formula	space group	theory	enthalpy of formation [eV atom⁻¹]
orthorhombic Zr-Pt-Al compound ZrPt8Al2	Immm, orthorhombic	r2SCAN meta-GGA	-0.8
triclinic C20H16Br2CuN8O8	P-1, triclinic	r2SCAN+rVV10	-0.3
Y2Ir4InSn3	P-4m2	r2SCAN meta-GGA	-0.6
TiV8W3	P3m1	r2SCAN meta-GGA	0.0
tetragonal Hf-Mn-Rh compound Hf5Mn4Rh	P4/mmm, tetragonal	r2SCAN meta-GGA	-0.2
tetragonal La-Pd-Sn compound LaPd6Sn	P4/mmm, tetragonal	r2SCAN meta-GGA	-0.6
rhombohedral Ba-Mg-Zn compound Ba2Mg5Zn12	R-3m, rhombohedral	r2SCAN meta-GGA	-0.1
La4Ga	P-421c	r2SCAN meta-GGA	-0.2
tetragonal Y-Co-Ga compound YCoGa5	P4/mmm, tetragonal	r2SCAN meta-GGA	-0.4
Ta4GeSi	P4/mcc	r2SCAN meta-GGA	-0.5
BaCa2ZnSe4	Cmcm	r2SCAN+rVV10	-1.9
monoclinic Bi1 Ge1 O5 Sc1	C2/c, monoclinic	r2SCAN meta-GGA	-2.3
orthorhombic europium americium zirconium oxide EuAmZr2O7	Imma, orthorhombic	r2SCAN meta-GGA	-3.5
triclinic cesium lead oxide Cs2PbO2	P-1, triclinic	r2SCAN+rVV10	-1.4
tetragonal francium lutetium telluride FrLuTe4	P4/nbm, tetragonal	r2SCAN+rVV10	-1.0
hexagonal Mg-Hf-Al compound MgHf2Al3	P63/mmc, hexagonal	r2SCAN meta-GGA	-0.3
monoclinic rubidium cobalt plutonium chloride RbCoPuCl6	C2, monoclinic	r2SCAN+U+rVV10	-1.9
MoGa	P4/nmm	r2SCAN meta-GGA	-0.1
monoclinic Cl4 Cs2 F2 Th1	C2/m, monoclinic	r2SCAN+rVV10	-3.0
triclinic cesium lead neptunium chloride CsPb2NpCl8	P-1, triclinic	r2SCAN+U	-1.8
orthorhombic Ag-Zn-In compound Ag6Zn5In	Cmmm, orthorhombic	r2SCAN meta-GGA	0.0
La3Ni6P5	Pmmn	r2SCAN meta-GGA	-1.0
tetragonal Ba-Au-In compound Ba5Au4In	P4/mmm, tetragonal	r2SCAN meta-GGA	-0.7
tetragonal barium bismuth telluride Ba8Bi5Te	I-4, tetragonal	r2SCAN+rVV10	-1.3
tetragonal barium platinum tin antimonide BaPt2SnSb	P4/nmm, tetragonal	r2SCAN meta-GGA	-0.9
orthorhombic calcium gold antimonide Ca2AuSb	Amm2, orthorhombic	r2SCAN+rVV10	-1.0
Zr5TaN6	C2/m	r2SCAN meta-GGA	-1.8
Li3GdAt6	C2	r2SCAN+rVV10	-1.2
La2Ru5Ga9	I4/mmm	r2SCAN meta-GGA	-0.5
orthorhombic Sr-Rh-Pt-Zn compound Sr2RhPtZn	Imm2, orthorhombic	r2SCAN meta-GGA	-0.6
tetragonal titanium gallium arsenide Ti5GaAs2	I4/mcm, tetragonal	r2SCAN meta-GGA	-0.9
tetragonal La-Pd-Bi compound LaPd4Bi4	I4/m, tetragonal	r2SCAN+rVV10	-0.5